Relaxed structures from a DFT study of interstitial O near the interface of HfO2/SiO2 on Si0.5Ge0.5(001) strained to Si

They can include metastable forms and reference structures, such as a clean host or a free molecule. Learned potentials proposed many of the starting structures, and made any amorphous part.

A periodic cell (Ge40H4Hf33O131Si82, charge -2), relaxed in r2SCAN:
290
Lattice="10.8885 0 0 0 10.8885 0 1.0953 -0.3708 38.3968" pbc="T T T"
O 8.329 8.103 0.027
Si 9.471 9.258 0.141
Si 4.043 3.846 0.163
Si 1.98 7.04 0.246
Si 4.047 9.419 0.227
Si 1.608 1.725 0.271
Si 7.223 6.956 0.348
Si 7.493 1.791 0.43
Si 9.127 3.598 0.434
Si 0.215 8.095 1.438
Si 2.843 0.073 1.491
Si 5.655 2.733 1.538
Ge 5.615 8.213 1.532
Si 8.486 0.027 1.57
Si 3.035 5.472 1.575
Ge 0.086 2.783 1.675
Si 8.32 5.395 1.674
Si 4.266 1.363 2.907
Si 9.775 6.772 2.934
Ge 1.555 9.499 2.887
Ge 7.031 9.584 2.947
Ge 1.566 4.178 2.982
Ge 4.333 6.819 3.026
Ge 9.766 1.299 3.106
Ge 6.944 4.068 3.06
Si 5.599 0.01 4.344
Si 2.932 2.725 4.307
Si 8.401 8.151 4.297
Si 8.372 2.714 4.417
Si 0.184 5.476 4.409
Si 2.938 8.201 4.353
Ge 5.65 5.461 4.491
Ge 0.271 10.822 4.453
Ge 6.994 1.341 5.764
Ge 1.633 1.39 5.805
Ge 4.208 4.07 5.8
Si 9.738 4.077 5.788
Ge 1.589 6.828 5.761
Ge 7.083 6.85 5.819
Si 4.29 9.53 5.768
Ge 9.691 9.483 5.793
Si 2.972 -0.005 7.189
Si 8.368 0.004 7.176
Ge 5.633 2.72 7.192
Si 11.077 2.715 7.184
Si 8.414 5.43 7.195
Si 2.918 5.481 7.198
Ge 0.207 8.148 7.217
Si 5.633 8.175 7.181
Ge 4.287 1.35 8.629
Si 9.717 1.349 8.567
Ge 1.578 4.089 8.573
Ge 7.02 4.099 8.605
Si 4.287 6.808 8.579
Ge 9.722 6.785 8.643
Ge 1.59 9.547 8.61
Ge 7.039 9.508 8.576
Ge 5.696 -0.012 10.025
Si 11.026 -0.025 9.971
Si 8.37 2.681 9.974
Si 2.961 2.77 9.991
Si 5.618 5.455 9.985
Si 2.966 8.162 9.99
Si 8.392 8.183 10.029
Ge 11.104 5.421 10.055
Ge 1.577 1.335 11.265
Si 4.342 4.074 11.409
Ge 9.648 4.062 11.411
Ge 1.6 6.846 11.436
Ge 7.021 6.787 11.381
Ge 4.315 9.509 11.43
Si 9.731 9.516 11.45
Ge 7.06 1.348 11.474
Si 2.913 0.036 12.71
Ge 11.052 2.617 12.713
Si 5.714 2.767 12.836
Si 8.281 5.406 12.835
Si 2.996 5.456 12.771
Si 8.383 -0.064 12.905
Ge 5.707 8.152 12.895
Si 11.107 8.213 12.855
Ge 1.542 4.087 14.009
Si 4.269 1.383 14.088
Si 9.663 6.828 14.135
Ge 1.716 9.52 14.184
Ge 9.735 1.303 14.291
Ge 6.821 4.255 14.347
Ge 4.166 6.888 14.264
Ge 7.032 9.548 14.462
Si 2.659 2.534 15.349
Si 10.864 5.237 15.319
Si 8.606 3.06 15.413
Si 0.568 0.193 15.521
Si 5.101 10.588 15.482
Si 8.243 7.838 15.771
O 1.606 1.406 15.903
O 9.787 4.121 15.923
Si 3.602 8.732 15.862
Si 5.461 6.611 16.178
O 7.088 6.754 16.17
H 0.73 5.864 16.428
O 3.093 3.32 16.722
H 5.481 0.251 16.819
O 8.086 2.303 16.785
O 4.83 7.986 16.816
O 11.183 10.365 16.99
O 2.456 8.771 17.081
O 5.098 5.399 17.174
O 8.969 8.1 17.247
Si 1.254 9.425 17.917
Si 7.85 2.729 18.311
Si 2.591 3.36 18.252
O 10.05 5.921 18.341
O 6.439 3.516 18.403
O 1.066 3.961 18.378
Si 5.281 4.627 18.541
Si 9.8 7.514 18.508
O 11.215 8.277 18.593
O 9.221 3.478 18.814
O 2.666 1.866 18.854
Si 10.507 4.484 18.946
O 3.792 4.163 19.026
O 7.55 1.447 19.237
O 1.9 10.258 19.156
O 5.898 5.582 19.707
Si 2.067 0.796 19.878
O 9.005 7.739 19.957
O 0.59 1.377 20.27
O 6.718 10.071 20.309
O 10.736 4.709 20.534
Si 7.575 0.554 20.559
O 9.164 0.264 20.817
O 2.957 0.651 21.222
Si 6.393 5.173 21.184
Si 10.416 1.064 21.412
O 7.846 4.533 21.452
Si 9.214 7.992 21.544
Hf 6.029 8.787 21.603
O 5.307 4.129 21.829
O 7.087 1.24 21.939
O 6.392 6.647 21.891
O 10.379 8.955 21.931
O 3.291 5.762 22.019
Hf 9.749 4.481 22.148
O 4.179 8.24 22.247
O 10.046 2.431 22.282
O 9.348 6.586 22.415
O 7.871 8.561 22.378
O 2.838 3.168 22.537
O 1.577 7.701 22.486
Si 3.905 4.365 22.556
O 11.081 0.294 22.681
Si 3.04 7.19 22.714
O 5.466 10.251 22.884
Hf 3.147 1.054 23.135
O 11.311 4.837 23.486
Hf 0.715 9.242 23.451
O 2.61 9.965 23.613
Hf 7.604 6.638 23.671
Hf 6.606 0.862 23.828
O 4.928 1.959 23.888
O 1.594 1.825 24.1
O 3.861 4.596 24.216
O 6.487 5.01 24.172
Hf 10.447 1.548 24.305
O 8.421 1.985 24.34
O 8.877 4.878 24.302
O 3.366 7.207 24.389
O 5.907 7.615 24.405
Hf 4.473 9.199 24.436
Hf 1.855 3.839 24.519
O 11.485 7.84 24.992
Hf 10.449 6.046 25.067
O 8.753 7.47 25.124
O 10.652 10.6 25.069
O 6.232 10.164 25.212
Hf 7.519 3.61 25.347
Hf 5.062 5.935 25.332
O 3.728 0.354 25.381
O 11.002 3.094 25.602
O 1.395 5.496 25.811
O 6.589 1.685 25.864
Hf 4.548 2.213 26.019
O 2.721 3.027 26.255
O 5.607 4.026 26.294
Hf 2.177 7.334 26.341
O 3.736 8.785 26.351
O 6.721 6.285 26.668
O 3.777 6.04 26.852
O 9.809 6.01 26.946
O 8.613 9.785 26.853
Hf 6.815 -0.227 27.071
Hf 8.314 7.606 27.113
Hf 10.535 10.421 27.117
O 1.467 0.783 27.185
O 8.018 3.767 27.24
O 1.299 9.129 27.2
Hf 3.047 10.49 27.218
O 9.939 1.457 27.358
Hf 0.958 2.723 27.489
O 4.722 0.913 27.677
O 6.518 8.824 27.883
Hf 6.528 4.925 28.227
O 9.992 7.967 28.348
O 1.962 6.918 28.407
O 7.286 1.143 28.515
O 10.405 3.921 28.536
Hf 8.893 2.5 28.698
O 2.247 3.815 28.658
O 4.908 3.712 28.828
Hf 3.403 5.485 28.829
O 8.044 6.18 28.888
Hf 9.975 5.864 29.072
O 5.245 6.41 29.182
O 2.788 9.73 29.194
O 10.639 10.347 29.207
Hf 0.855 8.522 29.304
Hf 5.611 1.893 29.51
O 0.946 1.878 29.68
O 7.316 3.474 29.729
Hf 5.788 8.344 29.708
O 5.43 10.496 29.985
O 3.745 1.514 30.215
O 11.082 6.948 30.442
Hf 2.382 2.982 30.523
O 9.297 1.887 30.598
O 2.921 5.131 30.717
O 7.404 8.215 30.691
Hf 3.626 10.371 30.84
Hf 10.921 0.501 30.909
O 9.555 4.669 31.066
O 4.425 8.479 31.213
O 0.94 9.368 31.217
O 5.87 2.511 31.56
Hf 7.946 3.246 31.713
O 1.969 0.86 31.926
O 1.076 3.691 31.977
Si 10.595 4.503 32.281
Si 7.731 8.41 32.259
O 3.523 3.386 32.395
O 7.095 4.934 32.395
O 9.19 7.849 32.528
Hf 11.184 7.873 32.466
O 9.9 0.099 32.601
O 2.41 7.218 32.586
O 7.48 9.957 32.631
Si 4.854 2.606 32.836
Hf 2.529 5.187 32.784
O 7.822 1.709 32.948
O 11.252 5.814 32.946
O 3.235 9.841 33.022
O 6.522 7.596 33.077
Si 8.426 0.251 33.242
O 4.283 1.121 33.204
Si 2.771 0.478 33.312
O 4.748 5.948 33.263
Hf 4.075 7.955 33.277
O 9.782 3.578 33.377
Si 6.397 5.942 33.413
O 5.461 3.323 34.17
O 11.213 8.725 34.256
O 1.945 0.776 34.628
O 2.465 5.198 34.743
O 7.209 5.841 34.824
O 8.281 0.065 34.863
Si 10.003 3.43 35.042
O 3.44 7.616 35.135
O 11.529 2.875 35.378
O 3.505 2.542 35.637
O 8.802 2.509 35.568
O 9.668 4.915 35.566
O 9.28 7.466 35.559
Si 5.133 2.799 35.7
Si 10.778 8.139 35.691
O 6.212 1.563 35.824
Si 1.978 1.95 35.76
Si 8.515 6.055 35.785
Si 2.467 6.451 35.765
Si 7.825 1.239 35.877
O 11.844 6.973 36.037
O 5.47 3.794 36.946
O 10.844 9.212 36.936
O 1.895 1.244 37.211
O 2.888 5.877 37.224
O 7.91 5.955 37.285
O 8.162 0.772 37.37
H 5.744 9.593 37.375
H 10.689 3.632 37.489
O 4.027 7.925 38.193
O 3.955 2.359 38.374

A periodic cell (Ge40H4Hf33O131Si82, charge -2), relaxed in r2SCAN:
290
Lattice="10.8885 0 0 0 10.8885 0 1.0953 -0.3708 38.3968" pbc="T T T"
O 8.308 8.101 0.041
Si 4.028 3.839 0.176
Si 1.964 7.038 0.25
Si 9.455 9.251 0.151
Si 4.033 9.415 0.247
Si 1.591 1.718 0.28
Si 7.475 1.787 0.439
Si 7.206 6.949 0.357
Si 9.109 3.592 0.451
Si 2.826 0.068 1.51
Si 0.196 8.086 1.45
Si 8.465 0.019 1.579
Si 5.637 2.726 1.557
Si 3.013 5.466 1.582
Ge 5.596 8.199 1.55
Ge 0.067 2.77 1.688
Si 8.3 5.389 1.69
Si 4.247 1.356 2.928
Ge 1.535 9.49 2.903
Ge 1.547 4.171 2.992
Ge 4.306 6.808 3.044
Si 9.755 6.765 2.951
Ge 7.011 9.575 2.962
Ge 9.744 1.287 3.121
Ge 6.925 4.064 3.08
Si 2.909 2.72 4.324
Si 8.379 8.142 4.315
Si 5.579 -0.003 4.364
Si 8.352 2.704 4.435
Si 0.166 5.464 4.425
Si 2.915 8.193 4.376
Ge 5.622 5.453 4.514
Ge 0.248 10.81 4.473
Ge 6.974 1.328 5.784
Ge 1.608 1.385 5.822
Ge 4.186 4.055 5.827
Si 9.718 4.066 5.806
Ge 1.566 6.815 5.784
Ge 7.052 6.85 5.839
Si 4.266 9.523 5.794
Ge 9.671 9.469 5.816
Si 2.948 -0.005 7.209
Si 8.35 -0.007 7.199
Ge 5.61 2.695 7.219
Si 11.054 2.704 7.212
Si 8.38 5.417 7.202
Si 2.9 5.472 7.222
Ge 11.066 8.127 7.244
Si 5.609 8.173 7.217
Si 9.697 1.331 8.598
Ge 1.559 4.079 8.598
Ge 7.001 4.08 8.62
Si 4.275 6.787 8.614
Ge 1.572 9.533 8.617
Ge 7.018 9.518 8.616
Ge 4.262 1.338 8.672
Ge 9.673 6.762 8.66
Si 11.009 -0.051 9.99
Si 8.341 2.668 10.001
Si 2.953 2.781 10.031
Si 5.606 5.418 10.017
Si 2.945 8.157 10.002
Ge 5.67 -0.017 10.088
Ge 11.064 5.403 10.064
Si 8.345 8.157 10.058
Ge 1.551 1.336 11.267
Ge 9.635 4.027 11.439
Ge 1.567 6.824 11.412
Ge 6.956 6.784 11.431
Ge 7.025 1.38 11.541
Si 4.288 4.116 11.482
Ge 4.322 9.449 11.476
Si 9.681 9.502 11.462
Si 2.95 0.057 12.674
Ge 11.045 2.587 12.749
Si 8.324 5.447 12.836
Si 3.013 5.58 12.819
Si 11.063 8.156 12.826
Si 8.327 -0.104 12.925
Si 5.625 2.756 12.936
Ge 5.586 8.007 13.018
Ge 1.614 4.061 13.95
Ge 1.688 9.527 14.058
Si 4.272 1.279 14.201
Si 9.723 6.764 14.207
Ge 9.762 1.175 14.284
Ge 7.072 4.077 14.337
Ge 7.022 9.443 14.456
Ge 4.349 6.552 14.586
Si 10.96 5.127 15.339
Si 2.654 2.511 15.369
Si 0.608 0.127 15.503
Si 8.759 2.874 15.528
Si 3.334 8.613 15.507
Si 5.056 10.35 15.516
Si 8.29 7.828 15.794
O 1.572 1.39 15.882
O 9.972 3.934 15.922
O 7.072 6.822 16.183
Si 6.641 5.261 16.368
H 0.817 5.785 16.435
O 3.038 3.312 16.737
O 8.121 2.159 16.844
H 5.308 -0.063 16.908
O 11.29 10.249 16.942
O 2.546 8.612 17.005
O 5.203 5.247 17.154
O 9.027 8.136 17.248
O 7.671 4.548 17.392
Si 1.374 9.329 17.871
Si 7.74 2.984 18.239
Si 2.511 3.377 18.263
O 10.081 5.937 18.305
O 0.99 3.927 18.369
Si 9.857 7.518 18.502
O 6.072 3.166 18.613
Si 5.179 4.502 18.59
O 11.3 8.245 18.597
O 2.65 1.889 18.872
O 9.223 3.472 18.95
O 3.621 4.292 19.03
Si 10.462 4.497 18.961
O 2.07 10.214 19.047
O 7.678 1.584 19.237
O 5.878 5.506 19.681
Si 2.081 0.742 19.824
O 9.056 7.763 19.942
O 11.442 1.196 20.18
O 6.676 10.173 20.295
Si 7.55 0.681 20.508
O 10.773 4.819 20.532
O 9.09 0.253 20.924
O 2.936 0.632 21.198
Si 6.378 5.18 21.168
Si 10.404 1.033 21.375
O 7.839 4.588 21.502
Si 9.239 8.015 21.529
Hf 6.044 8.851 21.564
O 5.306 4.142 21.847
O 6.372 6.677 21.842
O 7.019 1.334 21.913
O 10.395 8.983 21.929
O 3.3 5.792 22.008
Hf 9.764 4.491 22.105
O 10.099 2.443 22.22
O 4.201 8.276 22.251
O 7.875 8.577 22.335
O 9.375 6.616 22.415
O 2.827 3.194 22.52
Si 3.897 4.389 22.546
O 1.597 7.736 22.474
O 11.117 0.317 22.662
Si 3.059 7.221 22.701
O 5.465 10.29 22.873
Hf 3.135 1.072 23.095
Hf 0.732 9.27 23.44
O 11.307 4.846 23.476
Hf 7.599 6.634 23.609
O 2.628 9.991 23.617
Hf 6.594 0.912 23.78
O 4.893 1.98 23.89
O 1.611 1.847 24.098
O 3.851 4.62 24.208
O 6.485 5.024 24.169
Hf 10.459 1.575 24.257
O 8.432 2.013 24.309
O 8.879 4.893 24.287
O 3.373 7.229 24.38
O 5.916 7.625 24.393
Hf 4.497 9.212 24.419
Hf 1.854 3.864 24.509
Hf 10.441 6.074 25.032
O 11.484 7.869 24.98
O 8.731 7.474 25.094
O 10.654 10.639 25.054
O 6.244 10.193 25.189
Hf 7.536 3.635 25.334
Hf 5.066 5.955 25.321
O 3.733 0.376 25.398
O 11.006 3.1 25.592
O 6.595 1.714 25.84
O 1.386 5.52 25.794
Hf 4.559 2.231 26.018
O 2.732 3.044 26.243
O 5.614 4.044 26.288
Hf 2.179 7.352 26.321
O 3.741 8.805 26.337
O 6.71 6.311 26.675
O 3.773 6.054 26.84
O 8.629 9.793 26.832
O 9.8 6.031 26.919
Hf 6.851 -0.201 27.036
Hf 8.317 7.611 27.082
Hf 10.549 10.445 27.097
O 1.476 0.799 27.182
O 8.017 3.785 27.237
O 1.307 9.149 27.19
Hf 3.054 10.505 27.212
O 9.944 1.473 27.366
Hf 0.958 2.74 27.472
O 4.715 0.938 27.675
O 6.503 8.876 27.871
Hf 6.525 4.939 28.219
O 9.996 7.974 28.335
O 1.958 6.933 28.393
O 7.282 1.165 28.498
O 10.407 3.94 28.524
O 2.247 3.829 28.647
Hf 8.894 2.522 28.695
O 4.913 3.713 28.814
Hf 3.397 5.504 28.814
O 8.047 6.19 28.878
Hf 9.977 5.886 29.054
O 5.239 6.43 29.174
O 2.801 9.739 29.188
O 10.643 10.358 29.195
Hf 0.854 8.537 29.294
Hf 5.613 1.901 29.517
O 0.944 1.895 29.679
O 7.313 3.485 29.731
Hf 5.782 8.369 29.695
O 5.428 10.524 29.997
O 3.741 1.532 30.217
O 11.081 6.964 30.435
Hf 2.38 3.001 30.515
O 9.294 1.896 30.593
O 2.921 5.147 30.707
O 7.396 8.232 30.68
Hf 3.62 10.389 30.841
Hf 10.918 0.513 30.899
O 9.554 4.677 31.066
O 4.428 8.499 31.212
O 0.943 9.381 31.209
O 5.869 2.519 31.566
Hf 7.947 3.258 31.712
O 1.964 0.871 31.927
O 1.078 3.708 31.975
Si 7.727 8.423 32.248
Si 10.595 4.516 32.28
O 3.524 3.405 32.389
O 7.095 4.942 32.4
O 9.187 7.863 32.514
Hf 11.18 7.888 32.459
O 9.9 0.106 32.594
O 2.409 7.234 32.581
O 7.478 9.97 32.627
Si 4.849 2.62 32.839
Hf 2.528 5.203 32.776
O 7.827 1.721 32.949
O 11.25 5.831 32.941
O 3.231 9.854 33.026
O 6.523 7.607 33.072
Si 8.428 0.261 33.239
O 4.274 1.138 33.21
Si 2.763 0.491 33.314
O 4.746 5.963 33.259
Hf 4.073 7.969 33.273
O 9.788 3.59 33.381
Si 6.395 5.955 33.411
O 5.451 3.334 34.178
O 11.201 8.73 34.258
O 1.936 0.786 34.631
O 2.464 5.208 34.737
O 7.2 5.854 34.827
O 8.281 0.073 34.861
Si 10.001 3.438 35.045
O 3.438 7.625 35.134
O 11.525 2.884 35.391
O 3.499 2.545 35.648
O 8.8 2.515 35.57
O 9.659 4.921 35.572
O 9.272 7.47 35.566
Si 5.126 2.802 35.706
Si 10.771 8.142 35.693
O 6.209 1.568 35.821
Si 1.971 1.955 35.767
Si 8.505 6.06 35.79
Si 2.465 6.459 35.762
Si 7.822 1.246 35.876
O 11.841 6.98 36.035
O 10.832 9.207 36.947
O 5.462 3.786 36.962
O 1.884 1.243 37.216
O 2.883 5.883 37.222
O 7.899 5.954 37.29
O 8.152 0.779 37.373
H 5.736 9.593 37.4
H 10.669 3.628 37.506
O 4.008 7.928 38.209
O 3.94 2.351 38.39

A periodic cell (Ge40H4Hf33O131Si82, charge -2), relaxed in r2SCAN:
290
Lattice="10.8885 0 0 0 10.8885 0 1.0953 -0.3708 38.3968" pbc="T T T"
O 8.298 8.138 0.02
Si 9.451 9.282 0.139
Si 4.024 3.87 0.163
Si 1.961 7.066 0.249
Si 4.024 9.445 0.226
Si 1.589 1.749 0.276
Si 7.204 6.981 0.346
Si 7.474 1.817 0.434
Si 9.106 3.625 0.433
Si 0.192 8.12 1.437
Si 2.825 0.101 1.494
Si 5.633 2.761 1.539
Ge 5.591 8.236 1.53
Si 8.469 0.054 1.571
Si 3.018 5.5 1.576
Ge 0.064 2.81 1.674
Si 8.302 5.426 1.673
Si 4.242 1.395 2.91
Si 9.75 6.805 2.937
Ge 1.528 9.53 2.884
Ge 7.005 9.616 2.942
Ge 1.543 4.212 2.978
Ge 4.308 6.85 3.032
Ge 9.742 1.331 3.11
Ge 6.919 4.105 3.055
Si 5.574 0.042 4.343
Si 2.905 2.761 4.306
Si 8.374 8.187 4.295
Si 8.342 2.752 4.413
Si 0.163 5.51 4.408
Si 2.909 8.238 4.354
Ge 0.247 -0.036 4.455
Ge 5.627 5.493 4.496
Ge 1.604 1.43 5.803
Ge 6.963 1.382 5.759
Ge 4.182 4.101 5.803
Si 9.706 4.117 5.781
Ge 1.558 6.869 5.763
Ge 7.051 6.895 5.818
Ge 9.663 9.518 5.794
Si 4.257 9.571 5.769
Si 2.943 0.041 7.191
Si 8.34 0.049 7.167
Ge 5.6 2.747 7.201
Si 11.039 2.751 7.177
Si 2.895 5.523 7.19
Si 8.386 5.477 7.187
Si 5.598 8.217 7.182
Ge 11.062 8.185 7.227
Ge 1.54 4.134 8.547
Si 9.686 1.383 8.568
Ge 6.995 4.143 8.588
Si 4.259 6.844 8.585
Ge 1.562 9.593 8.608
Ge 7.004 9.569 8.565
Ge 4.247 1.388 8.653
Ge 9.676 6.828 8.652
Ge 5.659 0.015 10.047
Si 10.996 0.014 9.976
Si 8.338 2.733 9.962
Si 2.906 2.83 9.984
Si 5.598 5.486 9.98
Ge 11.079 5.461 10.038
Si 2.933 8.206 9.987
Si 8.341 8.249 10.023
Ge 1.508 1.418 11.268
Ge 9.655 4.079 11.395
Si 4.254 4.165 11.399
Ge 1.569 6.878 11.421
Ge 6.951 6.874 11.375
Ge 7.037 1.402 11.466
Ge 4.303 9.505 11.458
Si 9.664 9.586 11.456
Si 2.903 0.107 12.641
Si 8.328 5.521 12.739
Ge 10.987 2.641 12.79
Si 5.564 2.75 12.773
Si 3.024 5.604 12.807
Si 11.022 8.206 12.813
Si 8.384 0.058 12.935
Ge 5.62 8.108 12.996
Ge 1.588 4.135 13.945
Ge 1.589 9.637 14.038
Si 4.234 1.344 14.138
Ge 6.952 4.148 14.076
Si 9.664 6.818 14.2
Ge 9.578 1.474 14.432
Ge 7.044 9.592 14.412
Ge 4.313 6.694 14.558
Si 2.625 2.558 15.338
Si 10.985 5.255 15.348
Si 0.48 0.259 15.484
Si 3.274 8.739 15.467
Si 5.038 10.439 15.463
Si 8.514 3.479 15.779
Si 8.223 7.931 15.768
O 1.56 1.435 15.873
O 10.073 4.037 15.997
Si 6.421 5.515 15.966
O 6.853 7.099 16.065
H 0.856 5.974 16.403
O 7.78 4.789 16.622
O 3.073 3.321 16.718
H 5.268 0.039 16.858
O 8.107 2.3 16.879
O 11.22 10.327 16.92
O 2.499 8.702 16.968
O 5.282 5.269 17.126
O 8.945 8.085 17.265
Si 1.309 9.395 17.826
Si 2.594 3.38 18.253
O 10.098 5.928 18.349
Si 7.855 2.712 18.41
O 1.069 3.954 18.402
Si 9.831 7.515 18.497
O 11.253 8.281 18.542
Si 5.319 4.576 18.559
O 6.378 3.356 18.651
O 2.695 1.897 18.884
O 9.222 3.486 18.916
O 3.782 4.23 18.994
Si 10.516 4.489 18.965
O 2.005 10.244 19.033
O 7.678 1.359 19.268
O 5.922 5.583 19.698
Si 2.095 0.755 19.825
O 9.065 7.744 19.965
O 0.584 1.256 20.212
O 6.734 10.023 20.331
Si 7.61 0.493 20.594
O 10.774 4.733 20.553
O 9.179 0.169 20.927
O 2.956 0.598 21.192
Si 6.409 5.146 21.172
Si 10.458 0.999 21.409
O 7.861 4.511 21.468
Si 9.245 7.964 21.557
Hf 6.048 8.743 21.625
O 5.319 4.103 21.814
O 7.087 1.211 21.946
O 6.404 6.613 21.898
O 3.299 5.732 22.023
O 10.395 8.929 21.984
Hf 9.771 4.444 22.138
O 10.096 2.387 22.258
O 4.193 8.207 22.252
O 9.373 6.552 22.42
O 7.893 8.519 22.39
O 2.852 3.135 22.52
Si 3.918 4.332 22.545
O 1.594 7.671 22.505
O 11.178 0.275 22.678
Si 3.056 7.159 22.723
O 5.479 10.219 22.898
Hf 3.148 1.018 23.099
O 11.325 4.798 23.493
Hf 0.746 9.217 23.473
O 2.647 9.936 23.624
Hf 7.626 6.596 23.666
Hf 6.613 0.834 23.828
O 4.92 1.914 23.887
O 1.634 1.804 24.118
O 3.88 4.558 24.209
O 6.503 4.973 24.177
Hf 10.479 1.529 24.289
O 8.447 1.958 24.336
O 8.895 4.849 24.309
O 3.386 7.174 24.399
O 5.925 7.582 24.404
Hf 1.876 3.816 24.522
Hf 4.495 9.168 24.45
O 11.504 7.816 25.012
Hf 10.466 6.02 25.067
O 8.768 7.439 25.123
O 10.668 10.586 25.067
O 6.253 10.136 25.22
Hf 7.543 3.582 25.349
Hf 5.078 5.901 25.331
O 3.748 0.32 25.408
O 11.021 3.06 25.604
O 1.411 5.467 25.815
O 6.604 1.661 25.858
Hf 4.563 2.183 26.02
O 2.744 3.004 26.26
O 5.625 3.994 26.297
Hf 2.196 7.305 26.351
O 3.752 8.756 26.365
O 6.733 6.264 26.671
O 3.795 6.007 26.855
O 9.823 5.986 26.946
O 8.636 9.76 26.853
Hf 6.85 -0.247 27.073
Hf 8.332 7.578 27.11
Hf 10.556 10.404 27.12
O 1.486 0.761 27.192
O 8.032 3.745 27.245
O 1.319 9.11 27.207
Hf 3.062 10.466 27.23
O 9.955 1.435 27.372
Hf 0.974 2.701 27.494
O 4.728 0.906 27.687
O 6.528 8.816 27.887
Hf 6.542 4.905 28.228
O 10.009 7.942 28.348
O 1.98 6.896 28.413
O 7.296 1.128 28.517
O 10.421 3.902 28.538
Hf 8.908 2.483 28.706
O 2.261 3.792 28.664
O 4.924 3.694 28.829
Hf 3.42 5.461 28.836
O 8.059 6.161 28.887
Hf 9.989 5.846 29.076
O 5.259 6.394 29.187
O 2.803 9.711 29.207
O 10.65 10.325 29.209
Hf 0.868 8.503 29.31
Hf 5.622 1.877 29.521
O 0.954 1.858 29.684
O 7.327 3.456 29.734
Hf 5.795 8.33 29.712
O 5.441 10.488 29.994
O 3.754 1.503 30.224
O 11.095 6.93 30.446
Hf 2.385 2.965 30.533
O 9.306 1.872 30.606
O 2.93 5.113 30.722
O 7.412 8.205 30.692
Hf 10.926 0.482 30.915
Hf 3.638 10.362 30.851
O 9.562 4.658 31.063
O 4.436 8.47 31.219
O 0.942 9.353 31.222
O 5.873 2.503 31.566
Hf 7.952 3.235 31.72
O 1.974 0.848 31.93
O 1.078 3.679 31.982
Si 10.598 4.494 32.282
Si 7.736 8.396 32.262
O 3.522 3.372 32.404
O 7.098 4.923 32.396
O 9.194 7.831 32.527
Hf 11.188 7.861 32.472
O 9.904 0.087 32.608
O 2.415 7.206 32.587
O 7.487 9.942 32.639
Si 4.857 2.596 32.842
Hf 2.532 5.176 32.792
O 7.824 1.695 32.947
O 11.256 5.803 32.95
O 3.238 9.831 33.028
O 6.523 7.583 33.075
Si 8.43 0.239 33.249
O 4.288 1.109 33.208
Si 2.774 0.469 33.319
O 4.748 5.937 33.265
Hf 4.079 7.944 33.282
O 9.775 3.574 33.375
Si 6.398 5.93 33.413
O 5.462 3.319 34.172
O 11.211 8.725 34.255
O 1.944 0.772 34.632
O 2.463 5.199 34.75
O 7.207 5.835 34.825
O 8.277 0.064 34.871
Si 9.996 3.43 35.042
O 3.439 7.614 35.136
O 11.522 2.874 35.372
O 3.499 2.542 35.632
O 8.791 2.512 35.563
O 9.664 4.917 35.562
O 9.277 7.468 35.554
Si 5.126 2.801 35.704
Si 10.772 8.145 35.692
O 6.204 1.564 35.828
Si 1.972 1.951 35.759
Si 8.511 6.057 35.786
Si 2.462 6.454 35.771
Si 7.817 1.242 35.88
O 11.839 6.98 36.036
O 5.46 3.804 36.943
O 10.834 9.224 36.93
O 1.882 1.254 37.213
O 2.88 5.89 37.232
O 7.904 5.966 37.284
O 8.153 0.785 37.376
H 5.72 9.621 37.373
H 10.668 3.654 37.486
O 3.999 7.956 38.19
O 3.929 2.39 38.373
